Formula, Symmetry, Method, Remark, Bulk modulus [GPa]
trigonal Zr₃TiPd₁₂, P-3m1, SevenNet-l3i5 (machine-learned potential), -, 168
hexagonal Lu₆IrTe₂, P-62m, MACE-MPA-0 (machine-learned potential), doubtful: the cell is unstable against strain in DFT, 76
trigonal In₃Al₂GaSb₆, P31m, MACE-MPA-0 (machine-learned potential), -, 44
HfNb2TiO8, Cmm2, PBEsol, -, 220